Computed values

[harmonic transition-state theory on r2SCAN+rVV10//rev-vdW-DF2] decomposition of adsorbed CH3CH to adsorbed CH3 and adsorbed CH on the Mo(111) surface (remark: the same calculation in rev-vdW-DF2 missed its lab check on barriers): log10 of the forward rate constant in s⁻¹ (200 °C) = 4.8, log10 of the forward rate constant in s⁻¹ (300 °C) = 6.1, log10 of the forward rate constant in s⁻¹ (400 °C) = 7.1, log10 of the backward rate constant in s⁻¹ (300 °C, per site at unit coverages) = -0.4
[harmonic transition-state theory on r2SCAN+rVV10//rev-vdW-DF2] CNH* → CN* + H* on Ru(10-15) (remark: the same calculation in rev-vdW-DF2 missed its lab check on barriers): log10 of the forward rate constant in s⁻¹ (200 °C) = 2.6, log10 of the forward rate constant in s⁻¹ (300 °C) = 4.5, log10 of the forward rate constant in s⁻¹ (400 °C) = 5.8, log10 of the backward rate constant in s⁻¹ (300 °C, per site at unit coverages) = 0.7
[harmonic transition-state theory on rev-vdW-DF2] NCCN* → CCN* + N* on Rh(211) (remark: this method missed its lab check on barriers): log10 of the forward rate constant in s⁻¹ (200 °C) = 3.3, log10 of the forward rate constant in s⁻¹ (300 °C) = 5.2, log10 of the forward rate constant in s⁻¹ (400 °C) = 6.5, log10 of the backward rate constant in s⁻¹ (300 °C, per site at unit coverages) = -1.8
[harmonic transition-state theory on rev-vdW-DF2] the reaction Pt(cyclo[C(CH2)CHCHCHCH])* → Pt* + cyclo[C(CH2)CHCHCHCH]* on Si-terminated PtSi(011) (axes b < a < c) (remark: this method missed its lab check on barriers; the saddle has no imaginary mode on a rigid slab): log10 of the forward rate constant in s⁻¹ (200 °C) = 6.0, log10 of the forward rate constant in s⁻¹ (300 °C) = 7.2, log10 of the forward rate constant in s⁻¹ (400 °C) = 8.0, log10 of the backward rate constant in s⁻¹ (300 °C, per site at unit coverages) = 11.7
[harmonic transition-state theory on optB88-vdW//rev-vdW-DF2] elementary step CHC(O)O* + O* → CC(O)O* + OH* on Ir(211) (remark: the same calculation in rev-vdW-DF2 missed its lab check on barriers): log10 of the forward rate constant in s⁻¹ (200 °C, per site at unit coverages) = -4.7, log10 of the forward rate constant in s⁻¹ (300 °C, per site at unit coverages) = -1.6, log10 of the forward rate constant in s⁻¹ (400 °C, per site at unit coverages) = 0.5, log10 of the backward rate constant in s⁻¹ (300 °C, per site at unit coverages) = -3.4
[harmonic transition-state theory on r2SCAN+rVV10//rev-vdW-DF2] I transfer from adsorbed MoOI to the Mo/Si-terminated tetragonal MoSi2(110) surface to give MoO* and I* (remark: the same calculation in rev-vdW-DF2 missed its lab check on barriers; the saddle has no imaginary mode on a rigid slab): log10 of the forward rate constant in s⁻¹ (200 °C) = -4.7, log10 of the forward rate constant in s⁻¹ (300 °C) = -1.7, log10 of the forward rate constant in s⁻¹ (400 °C) = 0.4, log10 of the backward rate constant in s⁻¹ (300 °C, per site at unit coverages) = 9.6
[harmonic transition-state theory on optB88-vdW//rev-vdW-DF2] the reaction SiH2N(CH3)2* → N(CH3)2* + SiH2* on Co/Si-terminated CoSi(100) (remark: the same calculation in rev-vdW-DF2 missed its lab check on barriers; further bonds break past the saddle): log10 of the forward rate constant in s⁻¹ (200 °C) = 1.3, log10 of the forward rate constant in s⁻¹ (300 °C) = 3.7, log10 of the forward rate constant in s⁻¹ (400 °C) = 5.3, log10 of the backward rate constant in s⁻¹ (300 °C, per site at unit coverages) = 5.3
[harmonic transition-state theory on RPBE//rev-vdW-DF2] the reaction Al(N(CH3)2)3* + TaBr5* → Al(N(CH3)2)3Br* + TaBr4* on Al-terminated Al3Ta(110): log10 of the forward rate constant in s⁻¹ (200 °C, per site at unit coverages) = 0.3, log10 of the forward rate constant in s⁻¹ (300 °C, per site at unit coverages) = 2.6, log10 of the forward rate constant in s⁻¹ (400 °C, per site at unit coverages) = 4.2, log10 of the backward rate constant in s⁻¹ (300 °C, per site at unit coverages) = -0.7